PBEsol ΔSCF on r2SCAN+rVV10 geometries run on bare InAs (110) substrate, Cl atom (in ClMoO2; bonded to Mo) of the adsorbed product of the step MoO2Cl2 → MoO2Cl* + Cl*, at a coverage of 0.64/nm² (remark: its lab check passed, but had no case like this; the product may have lower forms; less sure, as electrons probably drifted into a level that the hole pulls down) finished: EB(Cl 2p3/2) (adsorbate-free surface E_vac = 0, calibrated to one experimental line) = 204.08 eV